Simulation summary

YRh2Ga2 [P4/nmm], (100) surface, 8.4 Å film by LDA → density of states within about 0.2 eV of the Fermi level 0.479 states/eV per atom
(101)-oriented YMg4Ca5 surface [#123], thickness t = 3.8 Å by GGA-PBEsol → density of states within about 0.2 eV of the Fermi level 1.116 states/eV per atom
AlPd2Sr [#166] by r²SCAN → density of states within about 0.2 eV of the Fermi level 0.432 states/eV per atom, mean Fermi velocity 6.764 10⁵ m/s
Hf2Nb2C3 [C2/m], (001) surface, 16.0 Å film by r²SCAN+SOC → density of states within about 0.2 eV of the Fermi level 0.444 states/eV per atom
Ti6CN2O3 [C2/m], (100) surface, 12.8 Å film by r²SCAN+D3(BJ)-ATM → density of states within about 0.2 eV of the Fermi level 0.454 states/eV per atom
(10-10)-oriented Au6Ba2Ge3 surface [#189], thickness t = 6.8 Å by r²SCAN → density of states within about 0.2 eV of the Fermi level 0.674 states/eV per atom
ScZrTe [P4/nmm] by LDA → density of states within about 0.2 eV of the Fermi level 0.713 states/eV per atom
(001)-oriented Mo8Ta3 surface [#12], thickness t = 11.9 Å by r²SCAN+rVV10 → density of states within about 0.2 eV of the Fermi level 0.725 states/eV per atom
SnPdAu2 [#119] by r²SCAN+SOC → density of states within about 0.2 eV of the Fermi level 0.425 states/eV per atom, mean Fermi velocity 7.491 10⁵ m/s
SrCo4Ge6 [I-42m], (001) surface, 12.8 Å film by GGA-PBEsol → density of states within about 0.2 eV of the Fermi level 0.526 states/eV per atom
Zn5Ag4Pd [#123] by r²SCAN → density of states within about 0.2 eV of the Fermi level 0.286 states/eV per atom
Ca4SnP [P4/mmm], (101) surface, 16.4 Å film by HSE06 → density of states within about 0.2 eV of the Fermi level 0.317 states/eV per atom